When Zr$_6$P$_2$N (C2/m) is calculated with r2SCAN meta-GGA, the first-neighbor distance r(Zr–N) is 2.23 angstrom and the first-neighbor distance r(Zr–P) is 2.68 angstrom. When the rubidium protactinium selenide Rb$_5$PaSe$_5$ (C2/m) is calculated with r²SCAN shifted to the HSE06 gap+SOC, the 589 nm refractive index along an indicatrix axis inclined at 16° to a is 2.18, the refractive index at 589 nm at 37° to the c axis is 2.21 and the refractive index n along [010] at λ = 589 nm is 2.39. We ran r2SCAN meta-GGA on intermetallic Ta$_7$Nb$_2$Pd (P$\bar{1}$) and found that its density of states at the Fermi level with spin-orbit coupling is 0.96 per eV per atom. We ran r2SCAN meta-GGA on intermetallic MgFe$_3$Rh$_4$ (R$\bar{3}$m) and found that its occupation n_3d per Fe atom is 6.4, its centroid of the occupied Fe 3d PDOS (E$_F$ = 0) is -4.16 eV, its occupation n_4d per Rh atom is 8.5 and its centroid of the occupied Rh 4d PDOS (E$_F$ = 0) is -3.06 eV. When CaYNi4P4 (P4/mmm) is calculated with r2SCAN meta-GGA, the imaginary part of the interband dielectric function at 0.5 eV is 30, the imaginary part of the interband dielectric function at 0.75 eV is 27, the imaginary part of the interband dielectric function at 1 eV is 21, the imaginary part of the interband dielectric function at 1.25 eV is 19, the imaginary part of the interband dielectric function at 1.5 eV is 17 and the imaginary part of the interband dielectric function at 2 eV is 12. We ran HSE06 hybrid DFT on Ba(O$_2$)F (Cm) and found that its largest sphere-integrated O moment magnitude is 0.35 μ_B. We ran r²SCAN+rVV10 on USn4Se7 (Cm) and found that its free-carrier plasma frequency is 1.12 eV, its rms Fermi velocity ⟨v_F²⟩^(1/2) is 2.06 ×10⁵ m/s, its ρ$_0$ × λ is 90.5 ×10⁻¹⁶ Ω m², its min. plasma freq. is 0.35 eV, its max. plasma freq. is 1.62 eV and its product of bulk resistivity and mean free path (ρ$_{0λ}$) along the optimal axis is 50.9 ×10⁻¹⁶ Ω m². We ran r2SCAN meta-GGA on intermetallic Ni$_5$Ga (Cmmm) and found that its reflectivity (450 nm) is 61 %, its reflectivity (550 nm) is 65 %, its reflectivity (633 nm) is 67 % and its reflectivity (650 nm) is 67 %.